Calculated properties

Calculations on interstitial Cl (Cl_i) diffusion in Ti2AlC (space group P6_3/mmc) with PBEsol on rescaled r²SCAN geometries (remark: not checked against measurements; a lower path may have been missed) yield an activation barrier for 3D migration neglecting zero-point vibrational energy of 4.74 eV and an energy barrier to diffusion in 3D with zero-point vibrational energy from r2SCAN of 4.73 eV.
Calculations on an O atom (bonded to 1 H at 0.98 Å and 2 Hf at 2.22 to 2.40 Å; bonded to the added H; 0.7 Å into the amorphous InGa3Zn2O8 from the interface) at interstitial H (charge +1; 0.9 Å into the amorphous InGa3Zn2O8 from the interface) in a stack of amorphous InGa3Zn2O8 with an amorphous HfO2 overlayer with PBEsol ΔSCF on HSE06 geometries (remark: atoms' shifts narrowly missed their lab check; one small model of the interface) yield an O 1s BE shift vs. the same atom without the defect of 1.48 eV, a ΔEB^initial(O 1s) vs. the same atom without the defect of 0.75 eV and a final-state (screening) contribution to the O 1s binding energy shift relative to the same atom in the defect-free structure of 0.73 eV.
Calculations on an O atom (bonded to 2 In and 1 Zn; to 2 In, 1 Ga and 1 Zn without the defect; 2.52 Å from the defect) at interstitial H (charge +1; as a hydroxyl; nearest metals In at 2.8 Å, Zn at 2.8 Å, In at 2.9 Å, Ga at 3.4 Å and In at 3.7 Å) in amorphous In-Ga-Zn-O (In:Ga:Zn = 10:1:1) with r2SCAN (remark: such values missed their lab check; a learned potential made the glass; includes a lasting rearrangement of the glass) yield a ¹⁷O quadrupolar coupling constant C_Q of 3.79 MHz and a ηQ of 0.13.
With r²SCAN+rVV10//rev-vdW-DF2, we obtain for the reaction Ir(CH2CHCH2)(CH2CCH2)* → Ir(CH2CHCH2)* + CH2CCH2* on Si-terminated IrSi(011) (axes b < a < c) precovered with 15.3 Si per nm² (supercell area of 1.57 nm²) (remark: the same calculation in rev-vdW-DF2 missed its lab check on clean surfaces' barriers; the saddle has no imaginary mode on a rigid slab; the surface itself rearranges; the layer is metastable; the saddle is mainly another motion than the bond's breaking; it binds differently on the clean surface) a transition-state energy relative to that on the clean surface, both referenced to the gas phase of -0.10 eV.
With HSE06 (relaxed in HSE06), we obtain for F on O's site in amorphous In-Ga-Zn oxide (In:Ga:Zn = 3:1:1) (at an O site originally bonded to Ga at 1.85 Å, Ga at 1.95 Å, In at 2.16 Å) (remark: a learned potential made the glass; not checked against measurements; one site in one model) a Fermi level, counted upwards from the conduction band minimum, at which the ion takes two electrons and parts into a neutral O vacancy and a distant ion (charge +1) of 1.26 eV.
Calculations on a Cl atom (bonded to Ta) of intact adsorbed TaCl5 on bare (100) face of MgO (surface coverage 0.71 nm⁻²) with PBEsol ΔSCF on r²SCAN+rVV10 geometries (remark: not checked against measurements; a bond of the surface opens) yield an EB(Cl 2p3/2) minus mean EB of the 5 Cl bonded to Ta in gaseous TaCl5 of -3.03 eV.
With HSE06 on r²SCAN geometries, we obtain for an O atom (bonded to 2 In and 1 Ga; 3.94 Å from the defect) at an O vacancy with one H 3.7 Å away (charge -1; as H on metal; the missing O was bonded to 2 In and 2 Zn; the metals nearest to the vacant site are Zn at 1.8 Å, In at 2.0 Å, Zn at 2.3 Å, In at 2.7 Å and In at 3.4 Å) in amorphous In-Ga-Zn-O (In:Ga:Zn = 5:1:6) (remark: such values missed their lab check; a learned potential made the glass; it may ionize in a larger cell; metals trap two of the electrons, and in HSE06 such forms are almost never as stable as charge +1) a ¹⁷O quadrupolar coupling constant C_Q of 3.58 MHz.
With PBEsol on rescaled r²SCAN geometries, we obtain for a free-standing 1.49 nm thick (11-20) film of Al3Ir (space group P63/mmc) (7 atomic layers) (remark: not checked against measurements) an energy per atom relative to the bulk crystal at 0 K of 0.177 eV per atom and an effective surface energy γ_eff at 0 K (excess energy per nominal area) of 1.38 J/m2.
With r²SCAN+rVV10, we obtain for Al on the Sb site (AlSb) in BiSbTe3 (space group P2/m) (ordered phase of the alloy) a nearest-neighbour Al–Te distance, charge state 0 of 2.81 angstrom and an off-centre displacement of the Al atom at charge 0 of 0.17 angstrom.
Calculations on an unsupported (010) nanosheet comprising 6 cationic layers of orthorhombic Pca21-ZrO2 (polar axis c, 2×1 cell, bare, doped with 2 N for O and 1 O vacancy per 54 Å² cell, dopants in the second cation layer) with r²SCAN+rVV10 (remark: not checked against measurements; the doped film is only metastable) yield a ΔE_sol (reactant NH3, product H2O) of 2.597 eV per N and a doping-induced shift of the dopant-side vacuum level relative to the far-side vacuum level of -0.27 eV.
With RPBE//rev-vdW-DF2, we obtain for OH on the (100) surface of rhodium (remark: the same calculation in rev-vdW-DF2 missed its lab check) a formation energy ΔEf with respect to gaseous H2O and H2 of 0.13 eV.
With PBEsol ΔSCF on r²SCAN+rVV10 geometries, we obtain for a surface Zn atom (bonded to 2 F and 2 O, and to Cl of the adsorbate; 1.2 Å below the adsorbate-free surface's top heavy atom) beside reacted AlCl3 (split into AlCl2 (on F and O) and Cl (on Zn)) on fluorinated wurtzite ZnO(10-10), with 11.9 F per nm² (coverage 0.75 per nm²) (remark: its lab check passed, but had no case like this; the surface is metastable, as it has a lower form; other products may be lower) a Zn 2p3/2 relative binding energy (substrate line set to zero) of 0.40 eV.
Calculations on Be on C's site next to a vacancy of C in C (space group Fd-3m) (charge +1, spin 1/2, about Cs symmetry, nucleus: C with 4 C at 1.54 to 1.57 Å, 2.44 Å from the atom with the most spin) with HSE06 (remark: may not be the lowest state of this charge) yield a ¹³C hyperfine A-tensor eigenvalue closest to zero of 9.65 MHz, a ¹³C hyperfine principal value A2 (intermediate in magnitude) of 9.97 MHz, a largest-magnitude principal component of the carbon-13 HFC tensor of 17.3 MHz and a part of the ¹³C hyperfine constant a_iso due to core-electron spin polarization of -2.58 MHz.
Calculations on an unsupported (011) nanosheet comprising 8 cationic layers of orthorhombic Pca21-HfO2 (P along c, 1 F⁻ added to the P+ surface and 1 H⁺ to the P− surface per 37 Å²) with r²SCAN on r²SCAN+rVV10 geometries (remark: not checked against measurements; the bare film is only metastable) yield a HF adsorption energy per pair of charges placed on the faces, relative to the clean slab (negative if exothermic) of -3.595 eV.
With r²SCAN ΔSCF on HSE06 geometries, we obtain for an O atom (bonded to 2 Si at 1.59 to 1.60 Å with an angle of 168°; 4.0 Å from the defect's centre; 2.9 Å into the amorphous SiO2 from the interface) at a Si dangling bond (backed by three Si, a model of the Pb1 centre) with added F (charge 0; at the interface) in a stack of SiO2/Si(001) system with nitrogen incorporation (remark: atoms' shifts narrowly missed their lab check; one small model of the interface) an O 1s BE shift vs. the same atom without the defect of -0.07 eV.
Calculations on a Zn atom (bonded to 4 O at 1.95 to 2.00 Å) in amorphous Ga-Zn-O with Ga:Zn = 1:2 (quenched structure 6, no defects) with LAK on r²SCAN geometries (remark: such values missed their lab check; a learned potential made the glass; the sign means little, as η is near 1) yield a ⁶⁷Zn quadrupolar coupling constant C_Q of -17.5 MHz.
Calculations on cobalt interstitial in amorphous MgAl2O4 (cell average, taking the minimum-energy configuration from each cell) with r2SCAN (remark: not checked against measurements; a learned potential made the glass; inside a band) yield a (2+/3+) defect level above the top of the valence band of -0.14 eV.
With ωB97M-V/C-PCM//B3LYP-D4, we obtain for the aqueous cleavage of the Si-O bond of Si(OH)3-OTi(OH)3 (a cluster model of a silicate of Ti) by acid hydrolysis with H3O⁺ (3 further explicit waters, etchant at 1 mol/L, associative path) (remark: this method missed its lab check; includes the metal's uptake of water; the metal may hold too few waters; forms with a further bridge, which can be much lower, were left out) a ΔG(separated reactants → reactant complex) at 25 °C of -14.8 kJ/mol, a Gibbs free energy difference ΔG at 25 °C of transition state 1 (Si-O formation accompanied by H transfer) with respect to the sum of the isolated reactants of 37.8 kJ/mol, a Gibbs free energy of the intermediate (adduct) relative to the separated reactants at 25 °C of 34.9 kJ/mol, a Gibbs energy at 25 °C of the second transition state, where the silicon–oxygen bond breaks, referenced to infinitely separated reactants of 35.8 kJ/mol and a G_rel of the product complex (25 °C, reference: infinitely separated reactants) of 7.2 kJ/mol.
Calculations on the aqueous oxidation of the Si-Si bond of SiH(SiH3)(OH)-SiH3 (a cluster model of silicon) by peracetic acid with HF (3 further explicit waters, etchant at 1 mol/L, its parts already together, multistep oxidation) with ωB97M-V/SMD//B3LYP-D4 (remark: this method missed its lab check) yield an Eel(reactant complex) − Eel(separated reactants) of -37.8 kJ/mol, a TS1 electronic energy relative to infinitely separated reactants (Si-O bond forming, H transferring) of 6.1 kJ/mol, an electronic energy of the intermediate (IM, adduct) relative to the separated-reactant asymptote of 1.0 kJ/mol, a relative electronic energy of TS2 (Si-O forming, Si-Si breaking, O-O breaking, H transfer) vs. separated reactants of 22.1 kJ/mol and an E_elec(PC) rel. to isolated reactants of -580.4 kJ/mol.
Calculations on HfS2 (space group P-3m1) (1T polytype, shearing of (0001) planes in the [2-1-10] direction, other stresses allowed to relax) with r²SCAN+rVV10 (remark: the indices depend on the axes' setting, which may be turned 180° about c from the usual one) yield a d_min(Hf–S) at peak stress (neighbor pairs of the unstrained lattice) of 2.54 angstrom and a largest separation of initially neighbouring hafnium and sulfur atoms at the highest stress reached of 2.54 angstrom.
Calculations on Re on Al's site in MgAl2O4 spinel (space group Fd-3m) with DD-RSH-CAM yield a nearest-neighbour Re–O distance, charge state +1 of 2.00 angstrom, an off-centre displacement of the Re atom at charge +1 of 0.00 angstrom, a nearest-neighbour Re–O distance, charge state 0 of 2.06 angstrom, an off-centre displacement of the Re atom at charge 0 of 0.00 angstrom, a nearest-neighbour Re–O distance, charge state -1 of 2.13 angstrom and an off-centre displacement of the Re atom at charge -1 of 0.01 angstrom.
With HISS + transition-state theory with r²SCAN prefactors, we obtain for V_O in amorphous In-Ga-Zn-O (In:Ga:Zn = 3:1:2 at. ratio) (168-atom cell, configuration 7) (remark: a learned potential made the glass; not checked against measurements) a log10 D0 (cm²/s), q = +2, 100–400 °C of -0.2.
Calculations on those unreacted Ge-H bonds that were held in place (4 per cell) around the step S-H* + Hf(NMe2)4 → S-Hf(NMe2)3* + HNMe2 on (SH + H)/Ge(100)-(2×1) with one pair on every dimer and all pairs oriented alike along the row (1.3 nm² surface cell) with finite-field PBEsol (remark: not checked against measurements; the product may have lower forms; each bond is taken as a local mode) yield a sum of the infrared intensities of their stretching vibrations after the step, for light polarized along the surface normal of 29 km/mol.
Calculations on gaseous SiH (name: silylidyne radical) with binary-encounter-Bethe (BEB) theory on G0W0 levels//ωB97X-D3(BJ) (remark: not checked against measurements) yield a total electron ionization cross section at 50 eV of 4.90 Å², a total electron ionization cross section at 70 eV of 4.66 Å², a total electron ionization cross section at 100 eV of 4.14 Å², a total electron ionization cross section at 200 eV of 2.89 Å², a total electron ionization cross section at 500 eV of 1.54 Å² and a total electron ionization cross section at 1000 eV of 0.896 Å².